Formula & Case & Functional & Remark & Result \\
\hline
non-crystalline RuO$_{2}$ skin on Ru(0001) carrying 3.8 OH groups per nm² (native oxide of ruthenium, modelled) & reaction Ru(tmm)(CO)3 → Ru(tmm)(CO)2* + CO (Ru(tmm)(CO)3 = tricarbonyl(trimethylenemethane)ruthenium), slab cell with a surface area of 1.57 nm² & rev-vdW-DF2//r2SCAN+rVV10 & r2SCAN+rVV10 missed its lab check on barriers; its electronic state is in doubt; one patch of a glass that a learned potential made; other bonds change too & transition-state level, with the zero of energy at the separated reactants 0.59 eV \\
hydrogenated amorphous silicon carbide (SiC:H) with 42% H (modelled as Si40C44H60) & reaction Si-H + H2O → Si-OH + H2 of one molecule with one Si-H bond, at one 1.49 Å bond picked for a low product, with the attacked Si bonded to 1 H and 3 C, and the leaving H to 1 Si & PBE0-D3(BJ) on r2SCAN+rVV10 geometries & barely checked against measurements; the glass is a bond-switching model; probably about 0.2 eV too low, to judge by coupled cluster on molecules & relative TS energy ΔE$_{TS}$ (w.r.t. the gas-phase reactant and guest-free glass) 1.58 eV; reaction barrier measured from the molecule's most stable state beside the bond 1.94 eV \\
Si$_{27}$C$_{18}$O$_{45}$H$_{54}$ model of organosilicate glass (SiCOH) with a methyl-to-silicon ratio of 2:3 & reaction Si-CH3 + H2S → Si-SH + CH4 of one molecule with one Si-CH3 bond, for one representative 1.83 Å Si–C bond, attacked Si coordinated by 3 O and 1 C, leaving C by 3 H and 1 Si, at 109°, 110° and 113° to the breaking bond & r2SCAN on r2SCAN+rVV10 geometries & barely checked against measurements; the glass is a bond-switching model; other bonds change too; probably about 0.2 eV too low, to judge by coupled cluster on molecules & relative TS energy ΔE$_{TS}$ (w.r.t. the gas-phase reactant and guest-free glass) 2.46 eV; reaction barrier measured from the molecule's most stable state beside the bond 2.60 eV \\
amorphous Al$_{2}$O$_{3}$ with 7.2×10¹⁴ OH/cm² & reaction O-H* + Hf(NMe2)4 → O-Hf(NMe2)3* + HNMe2 (Hf(NMe2)4 = tetrakis(dimethylamido)hafnium) at a full inhibitor layer of aniline (bound by aniline + OH* → C6H6N* + H2O; 4.5 per nm²), slab cell with a surface area of 1.11 nm² & ωB97M-V//r2SCAN+rVV10 & not checked against measurements; from a constrained structure, not a true saddle; one patch of a glass that a learned potential made; the slab has a lower form & transition-state level, with the zero of energy at the separated reactants 8.98 eV; activation energy from the adsorbed state 9.80 eV \\
hydrogenated amorphous silicon carbonitride (SiCN:H) with 39% H (modelled as Si36N22C28H54) & reaction Si-H + NH3 → Si-NH2 + H2 of one molecule with one Si-H bond, at one 1.49 Å bond picked for a low transition state, with the attacked Si bonded to 1 H, 1 N and 2 C, and the leaving H to 1 Si & r2SCAN on r2SCAN+rVV10 geometries & barely checked against measurements; the glass is a bond-switching model; probably about 0.2 eV too low, to judge by coupled cluster on molecules; the highest of 2 saddles & relative TS energy ΔE$_{TS}$ (w.r.t. the gas-phase reactant and guest-free glass) 1.31 eV; reaction barrier measured from the molecule's most stable state beside the bond 1.69 eV \\
amorphous Si$_{3}$N$_{4}$ with 4.3×10¹⁴ cm⁻² NH$_{2}$ and 4.3×10¹⁴ cm⁻² NH & reaction Ru(dmbd)(CO)3 → Ru(dmbd)(CO)2* + CO (Ru(dmbd)(CO)3 = tricarbonyl(2,3-dimethylbutadiene)ruthenium) at a full inhibitor layer of butanal (bound by butanal → C4H8O*; 0.9 per nm²), slab cell with a surface area of 1.16 nm² & HSE06-D3(BJ)//r2SCAN+rVV10 & not checked against measurements; from a constrained structure, not a true saddle; its edge-sharing tetrahedra may be unusually reactive; one patch of a glass that a learned potential made; the constraint may raise the top; the slab has a lower form; the true top may be higher & transition-state level, with the zero of energy at the separated reactants 1.00 eV; activation energy from the adsorbed state 1.87 eV; shift of the transition-state energy by the inhibitor, inhibited less uninhibited surface, each at its best site -0.04 eV \\
amorphous Si2N2O & reaction Si-O + H2 → Si-H + H-O of one molecule with one Si-O bond, at one 1.68 Å bond picked for a low product, with the attacked Si bonded to 3 O and 1 N, and the leaving O to 2 Si at an angle of 89° to the bond & r2SCAN+rVV10 & barely checked against measurements; a learned potential made the glass; probably about 0.2 eV too low, to judge by coupled cluster on molecules & relative TS energy ΔE$_{TS}$ (w.r.t. the gas-phase reactant and guest-free glass) 2.32 eV; reaction barrier measured from the molecule's most stable state beside the bond 2.01 eV \\
Cu2O(100) with 5.6 bridging OH per nm² (a model of copper's native oxide) & reaction O-[C3H9Si]* + HfCl4 → O-HfCl3* + [C3H9Si]Cl at a full inhibitor layer of (dimethylamino)trimethylsilane (bound by SiMe3(NMe2) + H* → SiC3H9* + C2H7N; 2.8 per nm²), 1.43 nm² cell & r2SCAN+rVV10 & not checked against measurements & transition-state level, with the zero of energy at the separated reactants 1.69 eV; activation energy from the adsorbed state 2.03 eV \\